Calculated properties

| Compound | Symmetry | System | Theory | Remark | Isotropic hf interaction constant a of ⁶⁹Ga [MHz] | ⁶⁹Ga anisotropic hyperfine parameter b (A∥ = a + 2b) [MHz] |
|---|---|---|---|---|---|---|
| β-Ga2O3 | C2/m | Cl on O's site next to Mg on Ga's site, charge +1, spin 1/2, on the O site with 3 Ga at a mean 1.91 Å and the Ga site with 6 O at a mean 2.00 Å, about C1 symmetry, nucleus: Ga with 6 O at 1.93 to 2.09 Å, 2.09 Å from the atom with the most spin | r2SCAN on HSE06 geometries | the isotropic part lacks core polarization; in a test radical the isotropic part was over 25% off the all-electron value | -42.7 | -0.65 |
| hexagonal GaN | - | interstitial molybdenum atom, charge +3, spin 3/2, about Cs symmetry, nucleus: Ga with 4 N at 1.82 to 2.21 Å, 1 Mo at 2.48 Å and 1 Ga at 2.62 Å, 2.48 Å from the atom with the most spin | hybrid DFT (HSE06) | the isotropic part lacks core polarization | -20.6 | 4.46 |
| zinc-blende GaP | F-43m | Zr on Ga's site, charge -1, spin 1, about Td symmetry, nucleus: Ga with 4 P at 2.33 to 2.37 Å, 3.91 Å from the atom with the most spin, mean of 12 alike | hybrid DFT (HSE06) | the isotropic part lacks core polarization | 115 | 1.86 |
| cubic GaAs | - | gallium–nitrogen defect pair (Ga_{As}–N_{As}), charge +1, spin 1/2, about C1 symmetry, nucleus: Ga with 3 Ga at 2.46 to 2.56 Å, part of the defect and with the most spin | DD-PBE0 on HSE06 geometries | the isotropic part lacks core polarization | -71.9 | 74.9 |